DFT results

crystal  space group  system  theory  r²SCAN adsorption energy E$_{ads}$ of molecularly adsorbed H$_{2}$S [eV]
BaPd2Zn3  P6/mmm  (11-21) surface  r2SCAN  -0.55